Simulation summary

Formula	Symmetry	Theory	Real permittivity ε′ at 633 nm	ε″(633 nm)
IrPt2Zn6	C2/m	r2SCAN	-5.8	17
Pd5In2Sn	I4/mmm	r2SCAN	-5.7	8.2
SrGe2As2	R-3m, rhombohedral	r2SCAN+rVV10	19	15
In4Sn	C2/m	r2SCAN	-39	22
HfTaPt4	C2/m, monoclinic	r2SCAN	14	12
AlSb2O6	P321	r2SCAN	2.8	0.55
Ta2Te	P4/nmm, tetragonal	r2SCAN+rVV10	7.3	24
Nb4NiAs	P4/mcc	r2SCAN	0.67	31
Mg4PdAg2	R-3m, rhombohedral	r2SCAN	-17	8.3
DyAuPb	F-43m	r2SCAN	12	32
La4Ru2Zn3	C2/m, monoclinic	r2SCAN	1.6	19
Zr5BBi3	P63/mcm	r2SCAN	5.0	22
Ta2V3B2	C2/m, monoclinic	r2SCAN	4.9	23
Sr2Au3InGa4	P-4m2, tetragonal	r2SCAN	-4.0	21
RhBiSb	P21/c, monoclinic	r2SCAN	17	25
MgHfRuRh	F-43m, cubic	r2SCAN	-5.5	13